{"formula": "AgPdBr3", "sg": "P-1, #2", "xc": "r2SCAN with spin–orbit coupling", "valence-band spin splitting Δv [meV]": 0.00, "coefficient α of the SOC-induced valence-band spin splitting [eV Å]": 0.00, "energy separation of the spin-split conduction bands [meV]": 0.00, "conduction band spin splitting parameter αc [eV Å]": 0.00}
{"formula": "Ru4Al3Ge", "sg": "Pmmm, #47", "xc": "DFT-r2SCAN", "R(450 nm) [%]": 40, "R(550 nm) [%]": 28, "R(633 nm) [%]": 23, "R(650 nm) [%]": 27}
{"formula": "Nd2O2(CN2)", "sg": "P-3m1, #164", "xc": "r2SCAN shifted to the HSE06 gap", "long-wavelength refractive index": 1.97, "high-frequency dielectric constant": 3.87, "real part of the complex refractive index at 589 nm": 2.01, "long-wavelength Δn": 0.297, "Δn at 589 nm": 0.325, "Vd": 34}
{"formula": "La3CrIn3Ge2", "sg": "P-62m", "xc": "DFT-r2SCAN", "minimum chromium–indium bond distance d_min [angstrom]": 2.92, "minimum indium–germanium bond distance d_min [angstrom]": 2.94, "minimum lanthanum–chromium bond distance d_min [angstrom]": 3.11}
{"formula": "Co3Sn(PO4)4", "sg": "Pm, #6", "xc": "r2SCAN+U", "calculated band gap [eV]": 0.71}
{"formula": "CeNdO2Cl2", "sg": "P4mm", "xc": "r2SCAN+U shifted to the HSE06 gap", "refractive index perpendicular to the c axis at 589 nm": 1.96, "refractive index at 589 nm for light polarized along c": 1.93}
{"formula": "C16H12N2O4PbS", "sg": "P-1, #2", "xc": "r2SCAN+rVV10", "mean atomic volume [Å3/atom]": 10.0}
{"formula": "BaAu5Si2", "sg": "Pnma, #62", "xc": "DFT-r2SCAN", "⟨V_Bader⟩(Ba) [Å^3]": 25.1, "⟨V_Bader⟩(Au) [Å^3]": 23.4, "⟨V_Bader⟩(Si) [Å^3]": 12.8}
{"formula": "Pb2P2Se6", "sg": "P21/c", "xc": "r2SCAN+rVV10", "lead 6s occupation number per atom": 2.0, "normalized first moment of the occupied Pb 6s projected density of states about the VBM [eV]": -7.03, "lead 6p occupation number per atom": 1.5, "phosphorus 3p occupation number per atom": 3.0, "selenium 4p occupation number per atom": 4.4, "normalized first moment of the occupied Se 4p projected density of states about the VBM [eV]": -2.14}
{"formula": "Mg3(AsO4)2", "sg": "I-4, #82", "xc": "DFT-r2SCAN", "stiffness coefficient c16 [GPa]": 4.9}
{"formula": "La3SbP2", "sg": "Immm, #71", "xc": "DFT-HSE06", "calculated band gap [eV]": 0.00}
{"formula": "AgBi2InS5", "sg": "Cmc21, #36", "xc": "r2SCAN with spin–orbit coupling", "valence-band spin splitting Δv [meV]": 0.00, "energy separation of the spin-split conduction bands [meV]": 130, "conduction band spin splitting parameter αc [eV Å]": 0.85}
{"formula": "Rb2Ce2MnSe6", "sg": "C2/m, #12", "xc": "r2SCAN+rVV10", "hole effective mass along [010] [m₀]": 10, "mh* (12° from a) [m₀]": 15}
{"formula": "Mg2Pd5As", "sg": "Pbam, #55", "xc": "DFT-r2SCAN", "density of states at the Fermi energy [per eV per atom]": 0.38}
{"formula": "Zr3Co2Cu3", "sg": "P-62m, #189", "xc": "DFT-r2SCAN", "mean atomic volume [Å3/atom]": 15.7}
{"formula": "Sr2Cu4Al5", "sg": "Fmmm", "xc": "DFT-r2SCAN", "color coordinate L*": 80, "redness (a*)": 1, "CIELAB yellow-blue coordinate b*": 1, "C* value in CIELAB color space": 2}
{"formula": "Ba2CrNpO6", "sg": "Fm-3m, #225", "xc": "r2SCAN+U", "site-resolved magnetic moment (Cr) [μ_B]": 2.45, "site-resolved magnetic moment (Np) [μ_B]": -1.78}
{"formula": "SrIr2CuGa4", "sg": "R-3m, #166", "xc": "DFT-r2SCAN", "color coordinate L*": 78, "redness (a*)": 2, "CIELAB yellow-blue coordinate b*": 7, "C* value in CIELAB color space": 7}
{"formula": "Ba4Ag3Te", "sg": "Pm, #6", "xc": "DFT-r2SCAN", "stiffness coefficient c46 [GPa]": 1.6}
{"formula": "Sr3Ag7Ga2", "sg": "R-3m, #166", "xc": "DFT-r2SCAN", "density of states at the Fermi energy [per eV per atom]": 0.53}
{"formula": "Ca2Cr2O7", "sg": "P-1, #2", "xc": "r2SCAN+U", "stiffness coefficient c11 [GPa]": 184, "stiffness coefficient c12 [GPa]": 47.2, "stiffness coefficient c13 [GPa]": 62.7, "stiffness coefficient c22 [GPa]": 160, "stiffness coefficient c23 [GPa]": 42.0, "stiffness coefficient c33 [GPa]": 139}
{"formula": "MgZn3F8", "sg": "Cm", "xc": "DFT-HSE06", "calculated band gap [eV]": 6.57}
{"formula": "CaCu6Sb2", "sg": "P4/mmm, #123", "xc": "DFT-r2SCAN", "⟨V_Bader⟩(Ca) [Å^3]": 15.3, "⟨V_Bader⟩(Cu) [Å^3]": 13.2, "⟨V_Bader⟩(Sb) [Å^3]": 31.1}
{"formula": "C6H13Cl3CoN2", "sg": "P21, #4", "xc": "r2SCAN+rVV10", "magnetic moment [Bohr magnetons per atom]": 0.12}